First-principles data

r2SCAN+rVV10 run on Ra(NO3)2 in P21/m, (10-2) surface finished: specific surface energy = 0.22 J/m²
r²SCAN run on (101)-oriented CoNbP surface in Pnma finished: specific surface energy = 2.47 J/m²
r²SCAN run on W3InO6 in P-1 finished: magnetic moment per atom = 0.00 μ_B/atom
r²SCAN run on NiLu in Pnma, elements: metals (remark: another defect is cheaper) finished: E_form of the lowest-energy stoichiometric antisite pair = 4.23 eV
r²SCAN run on (101)-oriented BiY2O2 surface in I4/mmm finished: specific surface energy = 0.85 J/m²
r²SCAN run on orthorhombic CaHfO3 in Pnma, (101) surface finished: specific surface energy = 1.42 J/m²
HSE06 run on SnAs2 in Pa-3 finished: calculated band-gap energy = 0.00 eV
r²SCAN run on NiIr3O6 in P2/m finished: cell volume per atom = 11.0 Å³/atom
HSE06 run on CdHg8Ag15GdGe7Te16Se16 in P1 finished: calculated band-gap energy = 0.71 eV
r²SCAN run on Pt8Al in Cmmm, (131) surface finished: vacuum work function = 5.18 eV
HSE06 run on Gd2GaAlO6 in P21/c finished: ΔE_f = -3.08 eV/atom
HSE06 run on Sr9Ge2S8 in P2 finished: calculated min. direct gap = 1.68 eV, bandgap calculated with spin–orbit coupling (SOC) = 1.68 eV
r²SCAN run on Li2O2 in P-62m finished: shear modulus μ = 47 GPa, modulus of elasticity = 119 GPa
GGA-PBEsol run on Zr5U4C9 in I4/mmm, dilute Cu dopant finished: dissolution energy of copper = 3.02 eV, ΔH_sol(Cu) at saturation = 3.02 eV, V(cell with one Cu solute) − V(pristine cell) = -2.6 Å³, change in heat of solution ΔH_sol on going from the elemental reference to saturation = 0.00 eV
r²SCAN run on (110)-oriented In7Cu8BaO15F surface in Cm (remark: may be polar) finished: specific surface energy = 0.90 J/m²
r2SCAN+rVV10 run on GaIn5Zn6As6Te6 in Pm finished: shear modulus μ = 28 GPa, modulus of elasticity = 71 GPa
r²SCAN run on (101)-oriented tetragonal AlPt3 surface in P4/mbm (remark: on (101), O next to Al, H to Pt) finished: r2SCAN activation energy for dissociation of adsorbed H2O = 0.48 eV, r²SCAN transition state energy for dissociative chemisorption of H2O = -0.26 eV, r2SCAN dissociative adsorption energy of H2O (adjacent fragments) = -0.94 eV
r²SCAN run on (102)-oriented ThPdOTe surface in P4/nmm finished: specific surface energy = 0.70 J/m²
QSGW run on chalcopyrite SnMgP2 finished: minimum vertical gap E_g,dir in qsGW = 2.51 eV
r2SCAN+rVV10 run on (110)-oriented monoclinic Cu2SiS3 surface finished: specific surface energy = 0.59 J/m²
r²SCAN run on V2Al7Be2RbO18 in R-3m finished: calculated band-gap energy = 3.28 eV
HSE06, of the electrons alone, at long wavelengths run on double perovskite MgLa2GeO6 finished: Δn = 0.037, index of refraction = 2.035
r²SCAN run on Zr4Te8F in P3m1 finished: cell volume per atom = 30.7 Å³/atom
G0W0 from r2SCAN run on Al12CaSi4O27 in P-3 finished: calculated G₀W₀ quasiparticle band gap = 9.18 eV